Computed values

r²SCAN+rVV10 gives an unsupported (110) nanosheet comprising 8 cationic layers of orthorhombic Pca21-HfO2 (bulk P along [001], NH-substituted surfaces (1 O replaced per 36 Å² on each)) (remark: the same calculation in HSE06 missed its lab check; sensitive to the arrangement of H; the k-mesh can miss a band edge) an ionisation energy (from the bulk band edge, mean of both faces) of 6.15 eV. r²SCAN+rVV10 predicts that a free-standing (011) film of 8 cation layers cut from polar orthorhombic (Pca21) Hf0.5Zr0.5O2 (polar axis c, Hf and Zr in alternate planes, 1×2 cell, with 3 × (F⁻ added on the positive face and O replaced by F on the negative face) per 75 Å² cell) (remark: not checked against measurements; the k-mesh can miss a band edge) has an ionisation energy (polarization's positive face) of 6.89 eV, an ionisation energy (polarization's negative face) of 6.90 eV, an electron affinity (polarization's positive face) of 2.84 eV, an electron affinity (polarization's negative face) of 2.85 eV and a calculated band gap (counting any surface states) of 4.05 eV.